Simulation summary

Crystal; Symmetry; System; Theory; Remark; on-site force constant along the stiffest axis (all other atoms fixed) [eV/Å²]; Intermediate principal value of the onsite force-constant tensor Φ_ii (all other atoms clamped) [eV/Å²]; Self-force constant along the softest principal axis with the rest of the lattice frozen [eV/Å²]
4H-SiC; P63mc; interstitial N next to interstitial N, 4H polytype, charge -2, Cs symmetry, atom: one of the defect's two N, with 1 C and 2 Si as neighbours; r²SCAN; further local modes may be missing; 61.3; 31.9; 5.19